amorphous mixed oxide of indium, gallium and zinc in the atomic proportions 3:2:1, O atom (bonded to 2 In and 1 Ga; 3.00 Å from the defect) at an O vacancy holding two H (charge +2; as one H on metal and a hydroxyl; the missing O was bonded to 3 In and 1 Ga; nearest metals In at 2.1 Å, In at 2.2 Å, Ga at 2.4 Å, In at 2.4 Å and Ga at 3.7 Å) by DFT-r2SCAN (remark: not checked against measurements; a learned potential made the glass; without the cell's charged background, about 0.2 eV higher per unit of positive charge; with the core hole its sign may differ) -> initial-state O 1s binding-energy shift (relative to its element's mean in the defect-free film) -0.16 eV, initial-state O 1s binding-energy shift (relative to the same atom without the defect) 0.15 eV
amorphous mixed oxide of indium, gallium and zinc in the atomic proportions 1:4:1, O atom (bonded to 1 In and 3 Ga; 2.77 Å from the defect) at an O vacancy holding two H (charge +2; as one H on metal and a hydroxyl; the missing O was bonded to 3 Ga and 1 Zn; nearest metals Ga at 1.8 Å, Ga at 2.0 Å, Ga at 2.4 Å, Zn at 2.7 Å and Ga at 3.5 Å) by DFT-r2SCAN (remark: not checked against measurements; a learned potential made the glass; without the cell's charged background, about 0.2 eV higher per unit of positive charge; with the core hole its sign may differ) -> initial-state O 1s binding-energy shift (relative to its element's mean in the defect-free film) -0.15 eV, initial-state O 1s binding-energy shift (relative to the same atom without the defect) -0.04 eV
a-InGaZnO4 cooled at a rate of 270 × 10¹² K/s, O atom (bonded to 1 In, 2 Ga and 1 Zn; 3.44 Å from the defect) at interstitial H (charge +1; as a hydroxyl; nearest metals Zn at 2.3 Å, Zn at 2.6 Å, In at 2.7 Å, Ga at 2.7 Å and Zn at 2.7 Å) by DFT-r2SCAN (remark: not checked against measurements; a learned potential made the glass; without the cell's charged background, about 0.2 eV higher per unit of positive charge; with the core hole its sign may differ) -> initial-state O 1s binding-energy shift (relative to its element's mean in the defect-free film) 0.83 eV, initial-state O 1s binding-energy shift (relative to the same atom without the defect) 0.16 eV
amorphous In-Zn-O with In:Zn = 1:3, O atom (bonded to 1 In and 3 Zn; 3.44 Å from the defect) at an O vacancy (charge 0; the missing O was bonded to 1 In and 3 Zn; nearest metals Zn at 1.8 Å, Zn at 1.9 Å, In at 2.2 Å, Zn at 2.8 Å and Zn at 3.4 Å) by DFT-r2SCAN (remark: not checked against measurements; a learned potential made the glass; with the core hole its sign may differ) -> initial-state O 1s binding-energy shift (relative to its element's mean in the defect-free film) -0.07 eV, initial-state O 1s binding-energy shift (relative to the same atom without the defect) -0.08 eV